{"formula": "Bi2In3Cu2", "sg": "C2/m", "case": "lattice fixed to that of Cu2In3Sn2", "xc": "r²SCAN", "N(E) within ~0.2 eV of EF [states/eV per atom]": 0.335}
{"formula": "Mn8Ir", "sg": "I4/mmm", "case": "lattice fixed to that of IrNi8", "xc": "HSEsol", "N(E) within ~0.2 eV of EF [states/eV per atom]": 0.845}
{"formula": "Zn2Ag3Nb", "sg": "P4/mmm", "case": "lattice fixed to that of NbPd3Zn2", "xc": "GGA-PBEsol", "N(E) within ~0.2 eV of EF [states/eV per atom]": 0.484}
{"formula": "Co3FeB4", "sg": "Pm", "xc": "PBEsol+SOC", "N(E) within ~0.2 eV of EF [states/eV per atom]": 0.556, "highest spin moment of any atom [μ_B]": 0.839, "maximum absolute local orbital moment [μ_B]": 0.006}